Calculated properties

Calculations on SnIn4Ni15 (P4/mmm) with DFT-r2SCAN (remark: doubtful) yield a formation energy from the elements of -0.06 eV per atom.
With SCAN0, we obtain for Ag2CrGaF8 (Cmmm) a computed largest gap near EF of 5.036 eV, a computed energy gap between occupied and unoccupied states of 5.036 eV and a maximum local spin moment of 2.877 μB.
With DFT-r2SCAN, we obtain for a neutral Sb vacancy in Sc6Sb2P (P-62m) (27-atom cell) (remark: doubtful: the average over energy may be far from the value at the Fermi level itself, and can even change the other way) an average DOS within approximately ±0.4 eV of the Fermi level of 1.044 states/eV per atom.
Calculations on a Ga substitutional on Ge (site 3 of 3) in Cu3K2Ge5O14 (P-1) (1 in 5) with SevenNet-0 (machine-learned potential) yield a substitution energy of 0.25 eV.
Calculations on CaLa3Pd12 (P4/mmm) with DFT-r2SCAN yield a lattice parameter a of 4.182 Å and a c-axis lattice parameter of 16.70 Å.
Calculations on the (11-20) surface of Zr2TaC2N (P3m1) (6.5 Å film) with r²SCAN+SOC yield an E_vac − EF of 3.28 eV.
With mBEEF, we obtain for the (0 1 0) facet of CoPS (Pmn2_1) (17.5 Å film) an E_vac − EF of 5.36 eV.
With DFT-HSE06, we obtain for a 2D slab of SnMnS4 (P2/m) (3 layers) an ionization energy of 6.38 eV.
Calculations on Ga2In4Sb5P (C2) with PET-OMat-S (machine-learned potential) yield a formation energy from the elements of 0.05 eV per atom.
With DFT-r2SCAN, we obtain for ordered Rb1.5K0.5SnI6 (P1) a density ρ of 4.300 g/cm^3, a ⟨dNN⟩ of 3.067 Å, a lattice parameter a of 8.140 Å, a unit-cell edge length b of 8.326 Å, a c-axis lattice parameter of 11.71 Å and a mean nearest-neighbour (NN) distance of potassium for a coordination number of 8 of 3.786 Å.
With DFT-r2SCAN, we obtain for the (001) surface of BaMgAg (Pnma) (17.9 Å film) an E_vac − EF of 2.22 eV.
Calculations on a neutral Si vacancy (next to 4 Ge) in ordered Si0.5Ge0.25Sn0.25 (R3m) (32-atom cell, from the pure elements) with PET-OMat-S (machine-learned potential) yield a defect formation enthalpy ΔHf of 2.24 eV.
With DFT-r2SCAN, we obtain for Ga2Au4Y3 (C2/m) a lattice parameter a of 10.61 Å, a unit-cell edge length b of 4.534 Å, a c-axis lattice parameter of 8.645 Å, a density ρ of 10.52 g/cm^3, a ⟨dNN⟩ of 2.729 Å and a conventional-cell β of 115.0 deg.
With PET-OMat-S (machine-learned potential), we obtain for RuLa6Te5 (C2/m) (remark: without LO-TO splitting) a highest-frequency Γ mode without LO–TO splitting of 141 cm^-1.
Calculations on Ag4TiSc (P4/mmm) with DFT-PBEsol yield a volume per atom of 17.2 A^3/atom.
Calculations on a neutral Sc vacancy (5-fold site) in Sc8As3PTe3 (R-3m) (30-atom cell, from the pure elements) with vdW-DF3-opt1 (remark: doubtful: it includes the strain energy of another functional's geometry) yield a defect formation enthalpy ΔHf of 2.33 eV.
Calculations on the (100) surface of SrMgPdSi2 (I-4m2) (6.3 Å film) with DFT-r2SCAN yield a γ_surf of 1.15 J/m².
Calculations on ordered In0.875Ga0.125Se (Cm) with MACE-MPA-0+D3(BJ) (machine-learned potential) yield a modulus of rigidity (Hill average) of 15.34 GPa, a Hill-averaged Young's modulus of 38.89 GPa and a ν (Hill average) of 0.267.
Calculations on an Y substitutional on Ag in AgBC4N4 (P-43m) (1 in 4) with WC yield a net spin magnetic moment per cell of 2 μB and a maximum local spin moment of 0.408 μB.
With DFT-PBEsol, we obtain for a film with its surfaces parallel to the (110) planes of HgPt (about 8 Å thick, with Cd for the outermost Hg) a ⟨dNN⟩ of 2.786 Å, a thickness between the outermost atoms of 6.644 Å and a nearest-neighbour separation between a substitutional atom and the host film of 2.886 Å.
With r²SCAN+D3(BJ)-ATM, we obtain for the (101) surface of TiAu2 (I4/mmm) (12.7 Å film) a total magnetic moment per atom of 0.25 μ_B/atom.
Calculations on RuLiF6 (P312) with DFT-r2SCAN yield a maximum local spin moment of 2.175 μB.
Calculations on the (10-10) facet of HfScP2 (R-3m) (10.6 Å film) with HSE12s yield a computed Eg of 0.00 eV.
Calculations on the (1 1 0) facet of CuNi2Ti (P4/mmm) (10.7 Å film) with DFT (LDA) (remark: doubtful: it includes the strain energy of another functional's geometry) yield a γ_surf of 2.03 J/m².